Computed values

Pt3Fe (space group I4/mmm, tetragonal); r²SCAN (remark: metallic, and in good metals electrons carry most of the heat); ratio of bulk to shear moduli (K/G) 3.01; longitudinal wave speed cL 4.40 km s⁻¹; speed of sound (transverse waves) 2.11 km s⁻¹; average sound velocity 2.37 km s⁻¹; T_Debye 288 K; κL,min 0.80 W m-1 K-1
InZnPdY (space group F-43m, cubic); r²SCAN (remark: metallic, and in good metals electrons carry most of the heat); ratio of bulk to shear moduli (K/G) 3.09; longitudinal wave speed cL 4.10 km s⁻¹; speed of sound (transverse waves) 1.95 km s⁻¹; average sound velocity 2.19 km s⁻¹; T_Debye 243 K; κL,min 0.62 W m-1 K-1
La2Zn7Ge (space group P-4m2); r²SCAN (remark: metallic, and in good metals electrons carry most of the heat); ratio of bulk to shear moduli (K/G) 2.04; longitudinal wave speed cL 4.30 km s⁻¹; speed of sound (transverse waves) 2.34 km s⁻¹; average sound velocity 2.61 km s⁻¹; T_Debye 290 K; κL,min 0.69 W m-1 K-1
Zr2Li6O7 (space group C2/c, monoclinic); r²SCAN; ratio of bulk to shear moduli (K/G) 1.65; longitudinal wave speed cL 7.71 km s⁻¹; speed of sound (transverse waves) 4.47 km s⁻¹; average sound velocity 4.96 km s⁻¹; T_Debye 676 K; κL,min 1.9 W m-1 K-1
Al5Ga3La2 (space group Ibam, orthorhombic); r²SCAN (remark: metallic, and in good metals electrons carry most of the heat); ratio of bulk to shear moduli (K/G) 2.58; longitudinal wave speed cL 4.78 km s⁻¹; speed of sound (transverse waves) 2.42 km s⁻¹; average sound velocity 2.71 km s⁻¹; T_Debye 294 K; κL,min 0.71 W m-1 K-1
mullite-type Fe4Bi2O9; r2SCAN+U; ratio of bulk to shear moduli (K/G) 1.96; longitudinal wave speed cL 4.85 km s⁻¹; speed of sound (transverse waves) 2.67 km s⁻¹; average sound velocity 2.98 km s⁻¹; T_Debye 370 K; κL,min 0.99 W m-1 K-1
Mg2NiRuSb2 (space group Ibam); r²SCAN (remark: metallic, and in good metals electrons carry most of the heat); ratio of bulk to shear moduli (K/G) 2.18; longitudinal wave speed cL 4.67 km s⁻¹; speed of sound (transverse waves) 2.49 km s⁻¹; average sound velocity 2.78 km s⁻¹; T_Debye 311 K; κL,min 0.76 W m-1 K-1
Tm5Ir3 (space group P63/mcm); r²SCAN (remark: metallic, and in good metals electrons carry most of the heat); ratio of bulk to shear moduli (K/G) 3.02; longitudinal wave speed cL 3.28 km s⁻¹; speed of sound (transverse waves) 1.57 km s⁻¹; average sound velocity 1.77 km s⁻¹; T_Debye 188 K; κL,min 0.46 W m-1 K-1
SrPdSn2 (space group R-3m); r²SCAN (remark: metallic, and in good metals electrons carry most of the heat); ratio of bulk to shear moduli (K/G) 2.07; longitudinal wave speed cL 3.71 km s⁻¹; speed of sound (transverse waves) 2.01 km s⁻¹; average sound velocity 2.24 km s⁻¹; T_Debye 223 K; κL,min 0.48 W m-1 K-1
Cd2Ge2AsP3 (space group C2, monoclinic); r²SCAN; ratio of bulk to shear moduli (K/G) 1.92; longitudinal wave speed cL 4.97 km s⁻¹; speed of sound (transverse waves) 2.76 km s⁻¹; average sound velocity 3.07 km s⁻¹; T_Debye 321 K; κL,min 0.72 W m-1 K-1
La3Cu2Ga4 (space group Cm); r²SCAN (remark: metallic, and in good metals electrons carry most of the heat); ratio of bulk to shear moduli (K/G) 1.60; longitudinal wave speed cL 3.96 km s⁻¹; speed of sound (transverse waves) 2.31 km s⁻¹; average sound velocity 2.57 km s⁻¹; T_Debye 273 K; κL,min 0.61 W m-1 K-1
Bi2Ge3S6 (space group R3m, rhombohedral); r2SCAN+rVV10 (remark: metallic, and in good metals electrons carry most of the heat); ratio of bulk to shear moduli (K/G) 1.68; longitudinal wave speed cL 3.21 km s⁻¹; speed of sound (transverse waves) 1.85 km s⁻¹; average sound velocity 2.05 km s⁻¹; T_Debye 215 K; κL,min 0.48 W m-1 K-1